Computed values

Crystal	Symmetry	Case	Theory	Remark	Surface energy [J m-2]
Au$_8$Ag$_3$In$_2$	Cmmm	(110) surface, film 21.0 angstroms in thickness	AM05	doubtful: it includes the strain energy of another functional's geometry	0.99
KTaN$_2$	I$\bar{4}$2d	(110) surface, film 8.2 angstroms in thickness	PET-MAD-S 1.6 (machine-learned potential)	-	1.77